reaction Ru(Me-amd)2(CO)2(g) + 10/3 O3(g) → Ru(s) + 6 CO2(g) + 4 HCN(g) + 7 H2(g), Me-amd: N,N'-dimethylacetamidinate by ωB97M-V with measured sublimation enthalpies (remark: this method missed its lab check) -> ΔH_rxn(298 K) -21.95 eV
3-atom Re nanocluster on ML h-BN, lowest-energy structure found, unreacted with the surface by r2SCAN+rVV10 (remark: this method missed its lab check) -> binding energy per atom relative to isolated adatoms (positive = bound) 2.51 eV, single-atom removal energy, referenced to an isolated adatom on the surface 3.86 eV, energy per atom relative to the bulk metal 5.23 eV, per-atom atomisation energy of the adsorbed cluster into gas-phase atoms, leaving the clean slab 2.73 eV
amorphous In-Ga oxide (In:Ga = 1:5), O atom (bonded to 3 Ga; 2.87 Å from the defect) at an O vacancy (charge +2; the missing O was bonded to 3 Ga; nearest metals Ga at 2.0 Å, Ga at 2.0 Å, Ga at 2.3 Å, Ga at 2.8 Å and Ga at 3.0 Å) by HSE06 on r2SCAN geometries (remark: such values missed their lab check; a learned potential made the glass) -> ¹⁷O NMR quadrupolar coupling parameter C_Q 5.51 MHz
p(2×2) buckled-dimer model of the bare Si0.5Ge0.5(100) surface, recoil ejection of Si from the surface, kick along the outward normal to Si, 2 Si-Si and 1 Si-Ge bonds to the surface, 0.94 Å below the highest atom, 1.22 nm² cell at 0 K by r2SCAN molecular dynamics (remark: not checked against measurements) -> estimated residual outward kinetic energy of Si after escape, for a recoil energy of 7.013 eV 0.14 eV, estimated residual outward kinetic energy of Si after escape, for a recoil energy of 9.081 eV 2.46 eV
bare Pt(111), ordered monolayer of the carboxylic acid C12H24O3 (R-COOH → RCOO* + ½ H2, R = 11-hydroxyundecyl), 4.28 molecules per nm², 2 per cell by rev-vdW-DF2 (remark: this kind of calculation missed its lab check; such tilts were far too large) -> average tilt of the tails away from the perpendicular to the surface 44 degrees
Zn-doped Si3Ge (P-4m2, 2.08% of Si sites substituted, 7.5×10²⁰ cm⁻³), ordered alloy, charge-neutral dopants repeated periodically, Si_2Ge_2-coordinated site, cell at the pristine-host r2SCAN lattice, site symmetry mm2 (C2v), spin-orbit omitted by DFT-r2SCAN (remark: not checked against measurements; another form is close in energy, and other methods may prefer it; the mass is rough, as the band is strongly mixed) -> band velocity at EF normalised to the undoped value after correction for band folding by the dopant array 0.89
(-111) facet of monoclinic HfO2 hydroxylated to 2.3 terminal and 2.3 bridging OH sites per nm², band of the O-H stretch of OH bonded to Hf (one mode per cell) at the reacting site before the step O-H* + Si(nPr)Cl3 → O-Si(nPr)Cl2* + HCl, 1.3 nm² surface cell by DFT-PBEsol (remark: not checked against measurements) -> per-cell infrared absorption intensity for light polarized normal to the surface 10 km/mol
amorphous Ga-Zn mixed oxide with a molar Ga-to-Zn ratio of 1:1, Ga atom (bonded to 4 O; 3.27 Å from the defect) at an O vacancy holding two H (charge 0; as two H on metals; the missing O was bonded to 2 Ga and 1 Zn; nearest metals Ga at 1.8 Å, Zn at 2.0 Å, Zn at 3.0 Å, Zn at 3.1 Å and Ga at 3.2 Å) by LAK on r2SCAN geometries (remark: such values missed their lab check; a learned potential made the glass; includes a lasting rearrangement of the glass) -> ⁷¹Ga quadrupolar coupling constant C_Q 5.9 MHz
bare rutile-phase TiO2 (110) substrate, surface Ti atom (bonded to 5 O, and to O of the adsorbate; 1.3 Å below the adsorbate-free surface's top heavy atom; one of 2 alike) beside reacted hexafluoroacetylacetone (enol) (split into C5HF6O2 (on Ti) and H (on O)), adsorbed at a surface density of 0.87 × 10¹⁴ per cm² by PBEsol ΔSCF on r2SCAN+rVV10 geometries (remark: its lab check passed, but had no case like this; its calibration, in a metal, may not carry over; other products may be lower; less sure, as electrons probably drifted into a level that the hole pulls down; less sure for a transition metal in a compound) -> Ti 2p3/2 BE (vs. E_vac of the adsorbate-free surface, one-point calibration to experiment) 463.46 eV
zinc blende GaAs, nitrogen–beryllium complex (N(As)–Be(Ga)), charge -1, atom: Ga with 1 N at 2.06 Å and 3 As at 2.51 to 2.53 Å, 2.1 Å from the defect by r2SCAN ΔSCF (remark: such values missed their lab check, which had only other elements; one k-point can split like atoms by about 0.3 eV) -> Ga 2p core-level shift relative to the perfect crystal 0.08 eV, initial-state contribution to the Ga 2p core-level shift relative to the perfect crystal -0.06 eV, screening contribution to the Ga 2p binding-energy shift with respect to the pristine crystal 0.14 eV
amorphous Al2O3 film on amorphous InGaZnO4, added N atom (bonded to 2 O at 1.22 to 1.25 Å and 1 Zn at 2.24 Å; 3.4 Å into the amorphous InGaZnO4 from the interface) at N on O's site with added H (charge +6; 3.7 Å into the amorphous InGaZnO4 from the interface) in a stack by DFT-HSE06 (remark: one small model of the interface; includes a wider rearrangement of the stack; an unsure alignment; atoms move off their sites) -> IAO-derived net atomic charge q(N) in the ground state 0.25 e
surface reaction HCOOH_ads → HCOO_ads + H_ads on Mo(110) with 1.8 × 10¹⁴ cm⁻² of preadsorbed CH2CHCHCH2, supercell area of 1.12 nm² by RPBE//rev-vdW-DF2 (remark: not checked against measurements; the layer has a lower arrangement that the search missed) -> ΔE_rxn (species adsorbed separately) -1.28 eV
(Zn, Ti) co-doped layered hexagonal AlN with 16.7% Zn and 16.7% Ti on the cation sites, layers held flat, epitaxially strained to the (0001) plane of the wurtzite phase at -2% biaxial strain, single Al32Zn8Ti8N48 SQS by DFT-PBEsol (remark: not checked against measurements) -> unit-cell parameter a 3.105 Å, lattice constant c 4.629 Å
the aqueous cleavage of the Si-O bond of Si(CH3)2-O in the ring Si(CH3)2O(SiH2O)2 (a cluster model of a low-k organosilicate) by HF2⁻, 3 further explicit waters, etchant at 1 mol/L, associative path by PBE0-D3(BJ)/SMD//B3LYP-D4 (remark: this method missed its lab check) -> ΔGRC relative to isolated reactants (T = 25 °C) 29.7 kJ/mol, ΔG‡(TS1) vs. separated reactants (Si–F formation, 25 °C) 95.2 kJ/mol, G(adduct intermediate) − G(separated reactants) at 25 °C 72.1 kJ/mol, ΔG_TS2 (Si-O breaking + H transfer, T = 25 °C, relative to the free reactants) 72.8 kJ/mol, Gibbs free energy of the product complex relative to the separated reactants at 25 °C 16.1 kJ/mol
HfF4(-111), reaction Hf* + 4 F* + 3 SiCl4(g) → Hf vacancy + HfFCl3(g) + 3 SiFCl3(g) at a top Hf atom (originally bonded to 6 F), 1.78 nm² cell by RPBE//r2SCAN+rVV10 (remark: r2SCAN+rVV10 missed its lab check on which materials etch) -> overall reaction energy per atom removed 0.44 eV
first intermediate on the Si–N cleavage pathway for OH⁻ attack on the SiN_x model cluster SiF3-NHSiH3 in water, 6 further explicit waters, etchant at 1 mol/L, associative path; at this point: adduct by ωB97M-V/SMD//B3LYP-D4 -> Wiberg bond index (WBI) for the Si-N bond to the departing group 0.72, q_IAO(central Si) 1.95 e, IAO charge q(N) of the leaving atom -1.19 e, Wiberg bond order of the new Si–O bond 0.71